With PBEsol, we obtain for Sc3As2S in Immm (-3% biaxial strain in the (100) plane) (remark: doubtful: the average over energy may be far from the value at the Fermi level itself, and can even change the other way) a density of states within about 0.2 eV of the Fermi energy of 0.287 states/eV per atom.
Calculations on Ag2CaGa3 in P6/mmm, no. 191 with r2SCAN yield a density of states within about 0.2 eV of the Fermi energy of 0.253 states/eV per atom, a direction-averaged ω_p of 6.389 eV, a Drude plasma frequency for light polarized in the basal plane of 6.348 eV, a ħω_p,c of 6.470 eV, a product of resistivity and electron mean free path, averaged over directions of 13.09 10⁻¹⁶ Ω m² and a ρλ perpendicular to the c-axis of 13.26 10⁻¹⁶ Ω m².
With PBEsol, we obtain for ordered Mg0.5Zn0.5Rh in Fm-3m, no. 225 a density of states within about 0.2 eV of the Fermi energy of 0.772 states/eV per atom, an average electron speed at the Fermi level of 4.818 10⁵ m/s, a direction-averaged ω_p of 6.740 eV and a product of resistivity and electron mean free path, averaged over directions of 7.486 10⁻¹⁶ Ω m².
Calculations on AuCaCuLa in F-43m, no. 216 with r2SCAN-L yield a density of states within about 0.2 eV of the Fermi energy of 0.730 states/eV per atom and an average electron speed at the Fermi level of 4.497 10⁵ m/s.
Calculations on ordered PtSi0.5Ge1.5 in P3m1, no. 156 with PBEsol yield a density of states within about 0.2 eV of the Fermi energy of 0.406 states/eV per atom.
Calculations on S3Se2Sn3Te in P3m1, no. 156 with HSEsol+SOC yield a density of states within about 0.2 eV of the Fermi energy of 0.130 states/eV per atom.
With HISS+SOC, we obtain for CInScTi2 in P4/mmm, no. 123 a density of states within about 0.2 eV of the Fermi energy of 0.455 states/eV per atom.
With OFR2, we obtain for Mo3TaTi2 in Cmmm, no. 65 a density of states within about 0.2 eV of the Fermi energy of 1.499 states/eV per atom.
With HSE06, we obtain for Ti5In in P-62m (+1% biaxial strain in the (0001) plane) a density of states within about 0.2 eV of the Fermi energy of 0.565 states/eV per atom, a strain-induced change in total energy of 2.817 meV/atom and a mean in-plane stress (negative in compression) of 2.514 GPa.
Calculations on kotulskite (PdTe) in P63/mmc (+1% biaxial strain in the (0001) plane, other dimensions held) with WC yield a density of states within about 0.2 eV of the Fermi energy of 0.533 states/eV per atom and an average electron speed at the Fermi level of 5.666 10⁵ m/s.
Calculations on orthorhombic ruthenium diboride (under biaxial strain of -1% in the (100) plane) with HISS yield a density of states within about 0.2 eV of the Fermi energy of 0.104 states/eV per atom, a strain-induced change in total energy of 3.885 meV/atom and a mean in-plane stress (negative in compression) of -7.157 GPa.
With HISS+SOC, we obtain for Ag3Ga2 in P-3m1, no. 164 a density of states within about 0.2 eV of the Fermi energy of 0.188 states/eV per atom.
With MS-PBEl, we obtain for MoSbTi2 in P4/mmm, no. 123 a density of states within about 0.2 eV of the Fermi energy of 0.752 states/eV per atom and an average electron speed at the Fermi level of 3.402 10⁵ m/s.
Calculations on Co3GaSc2 in R-3m, no. 166 (uniaxial strain ∥ [1-100]: -0.5%) with r2SCAN yield a density of states within about 0.2 eV of the Fermi energy of 1.149 states/eV per atom, a strain-induced change in total energy of 0.212 meV/atom and a uniaxial stress σ (positive in tension) of -0.933 GPa.
With AM05, we obtain for ordered Hg0.5Zn0.5PbAs2 in I-4, no. 82 a density of states within about 0.2 eV of the Fermi energy of 0.108 states/eV per atom.
Calculations on ordered InP0.2Sb0.8 in R3m, no. 160 (under biaxial strain of -1.5% in the (0001) plane) with r2SCAN yield a density of states within about 0.2 eV of the Fermi energy of 0.036 states/eV per atom, a strain-induced change in total energy of 4.662 meV/atom and a mean in-plane stress (negative in compression) of -1.532 GPa.
Calculations on Mo5W2Zr in I4/mmm, no. 139 (cell parameters taken from TaW2Mo5) with optB88-vdW yield a density of states within about 0.2 eV of the Fermi energy of 0.540 states/eV per atom.
With r2SCAN, we obtain for B2Hf2W in P4/mbm, no. 127 (cell parameters taken from Ta2WB2) a density of states within about 0.2 eV of the Fermi energy of 0.393 states/eV per atom.
With PBEsol, we obtain for NiAs-type TiAs in P63/mmc (at 4 GPa) a density of states within about 0.2 eV of the Fermi energy of 0.775 states/eV per atom, an average electron speed at the Fermi level of 3.117 10⁵ m/s, a direction-averaged ω_p of 3.522 eV, a Drude plasma frequency for light polarized in the basal plane of 3.099 eV, a ħω_p,c of 4.245 eV and a product of resistivity and electron mean free path, averaged over directions of 12.89 10⁻¹⁶ Ω m².
With r2SCAN, we obtain for Ba2NaSr in P4mm, no. 99 a density of states within about 0.2 eV of the Fermi energy of 1.266 states/eV per atom, an average electron speed at the Fermi level of 2.231 10⁵ m/s, a direction-averaged ω_p of 2.064 eV, a Drude plasma frequency for light polarized in the basal plane of 2.273 eV, a product of resistivity and electron mean free path, averaged over directions of 37.75 10⁻¹⁶ Ω m² and a ρλ perpendicular to the c-axis of 31.43 10⁻¹⁶ Ω m².
Calculations on Mg2Sn3 in R-3m with r2SCAN (remark: doubtful) yield a density of states within about 0.2 eV of the Fermi energy of 0.470 states/eV per atom.
Calculations on VB in I41/amd with SCAN+rVV10 yield a density of states within about 0.2 eV of the Fermi energy of 0.320 states/eV per atom and a total energy with respect to the Cmcm structure of 9.08 meV/atom.
Calculations on Mo3Al5 in Fmm2 (on the lattice of Ti3Al5) with PBEsol yield a density of states within about 0.2 eV of the Fermi energy of 0.512 states/eV per atom.
With r2SCAN+rVV10, we obtain for GeSiCSn in P-4m2 a density of states within about 0.2 eV of the Fermi energy of 0.191 states/eV per atom.